DFT results

crystal, case, theory, remark, result
"shorted FeCAP made of (001)-oriented Pca21 Hf0.5Zr0.5O2 and (111)-oriented, titanium-terminated TiN electrodes", "8 cation planes thick, ordered alloy, rock-salt TiN strained to fit the film, abrupt single-domain model, polarization counted from cubic fluorite, with Nb in place of the metal of the electrode's first plane at its top interface, at the bottom electrode", PBEsol on r2SCAN+rVV10 geometries, the same calculation in r2SCAN+rVV10 missed its lab check; includes any change in the interface's bonding, change in the electron barrier on polarization switching (pointing away from the electrode minus toward it) 0.51 eV
a shorted capacitor of polar (Pca21) ZrO2 (001) between N-ended VN(111) electrodes, "8 cation planes thick, rock-salt VN strained to fit the film, abrupt single-domain model, polarization counted from cubic fluorite", spin-polarized r2SCAN+rVV10 on geometries relaxed without spin, the same calculation in r2SCAN+rVV10 missed its lab check; the electrode is strained by up to 5.0%; an electrode reconstructed; includes any change in the interface's bonding, change in the electron barrier on polarization switching (pointing away from the electrode minus toward it) -0.89 eV
Pca2_1 Hf0.5Zr0.5O2(111) ferroelectric capacitor with Ir(111) electrodes under short-circuit boundary conditions, "6 cation planes thick, ordered alloy, fcc Ir strained to fit the film, abrupt single-domain model, polarization counted from cubic fluorite, with 1/2 O added and 1/2 H added for each outermost cation at its top interface, at the top electrode", r2SCAN+rVV10, this method missed its lab check; includes any change in the interface's bonding, change in the electron barrier on polarization switching (pointing away from the electrode minus toward it) -0.35 eV; effective screening length -0.043 Å
a shorted capacitor of tetragonal (P4mm) PbZr0.5Ti0.5O3 (001) between Au(001) electrodes, "16 cation planes thick, ending in (Zr,Ti)O2 below and PbO above, ordered alloy, fcc Au strained to fit the film, abrupt single-domain model, at the top electrode", RPBE on r2SCAN+rVV10 geometries, the same calculation in r2SCAN+rVV10 missed its lab check; sensitive to the k-mesh; includes any change in the interface's bonding, change in the electron barrier on polarization switching (pointing away from the electrode minus toward it) 1.39 eV
"W/o-Hf0.5Zr0.5O2/W stack in short circuit ((001)-oriented Pca2_1 film, (110)-oriented metal)", "8 cation planes thick, ordered alloy, bcc W strained to fit the film, single domain, polarization counted from cubic fluorite, with Sn in place of all the outermost cations at its top interface, at the bottom electrode", PBEsol on r2SCAN+rVV10 geometries, the same calculation in r2SCAN+rVV10 missed its lab check; an interface reacted; includes any change in the interface's bonding, change in the electron barrier on polarization switching (pointing away from the electrode minus toward it) -0.27 eV
a shorted capacitor of tetragonal (P4mm) KNbO3 (001) between Fe(001) electrodes, "17 cation planes thick, ending in NbO2, bcc Fe strained to fit the film, abrupt single-domain model", LDA on r2SCAN+rVV10 geometries, "the same calculation in r2SCAN+rVV10 missed its lab check; sensitive to the k-mesh; carriers spilled into the film in r2SCAN+rVV10, so barriers and fields reflect a pinned band edge, not the interface; includes any change in the interface's bonding", change in the electron barrier on polarization switching (pointing away from the electrode minus toward it) 0.60 eV
a shorted capacitor of polar (Pca21) Hf0.5Zr0.5O2 (111) between Rh(111) electrodes, "6 cation planes thick, ordered alloy, fcc Rh strained to fit the film, abrupt single-domain model, polarization counted from cubic fluorite, with 1/2 H added for each outermost cation at its top interface, at the bottom electrode", RPBE on r2SCAN+rVV10 geometries, the same calculation in r2SCAN+rVV10 missed its lab check; includes any change in the interface's bonding, change in the electron barrier on polarization switching (pointing away from the electrode minus toward it) -0.11 eV
a shorted capacitor of polar (Pca21) Hf0.5Zr0.5O2 (001) between IrAl(110) electrodes, "8 cation planes thick, ordered alloy, CsCl-type IrAl strained to fit the film, abrupt single-domain model, polarization counted from cubic fluorite", PBEsol on r2SCAN+rVV10 geometries, the same calculation in r2SCAN+rVV10 missed its lab check; includes any change in the interface's bonding, change in the electron barrier on polarization switching (pointing away from the electrode minus toward it) -0.28 eV
"Ru/o-HfO2/Ru stack in short circuit ((111)-oriented Pca2_1 film, (0001)-oriented metal)", "6 cation planes thick, hcp Ru strained to fit the film, abrupt single-domain model, polarization counted from cubic fluorite, with 1/2 N added for each outermost cation at its top interface, at the bottom electrode", PBEsol with a finer k-mesh on r2SCAN+rVV10 geometries, the same calculation in r2SCAN+rVV10 missed its lab check; includes any change in the interface's bonding, change in the electron barrier on polarization switching (pointing away from the electrode minus toward it) -0.13 eV
metal-ferroelectric-metal stack of (001)-oriented Pca2_1 Hf0.5Zr0.5O2 and Si-terminated CoSi2(001) at zero bias, "8 cation planes thick, ordered alloy, fluorite-type CoSi2 strained to fit the film, abrupt single-domain model, polarization counted from cubic fluorite, with 1/2 O removed for each outermost cation at its top interface, at the bottom electrode", TASK on r2SCAN+rVV10 geometries, the same calculation in r2SCAN+rVV10 missed its lab check; the electrode is strained by up to 5.1%; includes any change in the interface's bonding, change in the electron barrier on polarization switching (pointing away from the electrode minus toward it) -0.14 eV